Calculated properties

Compound  Space group  System  Theory  Calculated E_g^dir [eV]
W₃MoSe₈  P-6m2  uniaxial [11-20] strain of +3%, laterally clamped  HSE06@PBE  1.748